We ran WC on the (110) surface of FePt2Zn (space group P4/mmm) (9.8 Å film) and found that its density of states within about 0.2 eV of the Fermi level is 0.682 states/eV per atom, its spin polarisation near the Fermi level is -45.86 % and its largest spin moment on one atom is 3.006 μB. We ran HSE on La6In2Sb (space group P-62m, no. 189) and found that its density of states within about 0.2 eV of the Fermi level is 0.914 states/eV per atom. When a (100)-oriented film of Au8Ag3 (approximately 13 Å thick, {510} in cubic notation, with copper replacing the outermost gold) is calculated with WC, the density of states within about 0.2 eV of the Fermi level is 0.257 states/eV per atom. When NbV6Mo2 (space group C2/m, no. 12) is calculated with GAM, the density of states within about 0.2 eV of the Fermi level is 1.301 states/eV per atom. We ran HSE on the TaMnPt2 (100) surface (space group I4/mmm, no. 139) (d_slab = 7.7 Å) and found that its density of states within about 0.2 eV of the Fermi level is 0.433 states/eV per atom, its spin polarisation near the Fermi level is 4.95 % and its largest spin moment on one atom is 4.599 μB. We ran vdW-DF2 on the Ru5Rh (010) surface (space group Cm, no. 8) (d_slab = 8.1 Å) and found that its density of states within about 0.2 eV of the Fermi level is 1.538 states/eV per atom. We ran HSE on the Mg2Y3Au2AgIn (110) surface (space group Amm2, no. 38) (d_slab = 7.7 Å) and found that its density of states within about 0.2 eV of the Fermi level is 0.569 states/eV per atom. When HfPt2Se3Te3 (space group Cm, no. 8) is calculated with optB88-vdW, the density of states within about 0.2 eV of the Fermi level is 0.178 states/eV per atom.